Simulation summary

hexagonal HfB$_{2}$ (P6/mmm, hexagonal), O bound to the B vacancy, O in 1-fold B coordination by r2SCAN meta-GGA (remark: rough, from a coarse k-mesh) -> relaxation volume 5.3 Å³
amorphous 5:1:3 indium-gallium-zinc oxide, O atom (bonded to 4 In at 2.10 to 2.55 Å), quenched structure 5, no defects by HSE06 on r2SCAN geometries (remark: such values missed their lab check; a learned potential made the glass) -> ¹⁷O QCC (C_Q) 4.14 MHz
monoclinic YAl$_{3}$N$_{4}$ (Cm, monoclinic), Ba$_{\mathrm{Y}}$ center, ordered alloy by G₀W₀@r2SCAN + r2SCAN relaxation energies (remark: the host's gap may be too narrow; not converged with the cell's size; not checked against measurements) -> (+1/0) donor level above the valence band 0.91 eV, (0/-1) acceptor level above the valence band 1.40 eV
W(CO)6 adsorbed on fluorinated anatase TiO2(101), with 5.2 terminal F and 5.2 bridging F per nm², coverage 0.86 per nm², intact by r2SCAN+rVV10 (remark: not checked against measurements; the gap nearly closes, so it's sensitive to the cell and method) -> E$_{slab}$+ads − E$_{slab}$ − E$_{ads}$,free -0.52 eV
bare (11$\bar{2}$0) face of 4H-SiC, C atom (in C2H3O2; bonded to 2 O and C, and to C of the surface) of reacted acetic acid (split into C2H3O2 (on C and Si) and H (on C)), surface concentration Γ = 0.93 nm⁻² by r2SCAN+rVV10 (remark: other products may be lower) -> carbon–oxygen bond length 1.43 Å, d(C–C) 1.51 Å, d(C_ads–C_surf) 1.60 Å, height above the topmost non-hydrogen atom of the adsorbate-free surface 1.2 Å
amorphous In-Ga-O with In:Ga = 1:5, Ga atom (bonded to 4 O; 1.89 Å from the defect) at an O vacancy (charge +2; the missing O was bonded to 3 Ga; nearest metals Ga at 1.8 Å, Ga at 1.9 Å, Ga at 3.3 Å, Ga at 3.5 Å and Ga at 3.6 Å) by HSE06 on r2SCAN geometries (remark: such values missed their lab check; a learned potential made the glass; includes a lasting rearrangement of the glass) -> C_Q (e²qQ/h) of ⁷¹Ga -18.7 MHz
α-Al$_{2}$O$_{3}$(0001) (hydroxylated, bridging OH: 15.3 nm⁻²), band of the umbrella of CH3 bonded to N (2 modes per cell) at the reacting site before the step O-H* + O-SiMe2(NMe2)* → (O)2SiMe2* + HNMe2 (earlier: SiMe2(NMe2)2 binds at O-H and loses NMe2 as HNMe2), 1.4 nm² per periodic cell by GGA-PBEsol (remark: not checked against measurements; rough, from few k-points) -> total in-plane IR intensity per cell (both components added) 3.6 km/mol
InGaZnO4 (R3m) with Hf on 4% of the In sites (4.9×10²⁰ cm⁻³), crystal with Ga and Zn in separate layers, periodic array of neutral dopants, at the undoped r2SCAN lattice, site symmetry 3m, no spin-orbit coupling by TASK on r2SCAN geometries (remark: not checked against measurements; another form is close in energy, and other methods may prefer it) -> electron Fermi energy (E$_{F}$ − E$_{c}$) with the donors replaced by host atoms and their electrons compensated by jellium 0.718 eV